1. Ti4MoCo3 (space group P4/mmm): EAM (force field) cell volume per atom 15 A^3/atom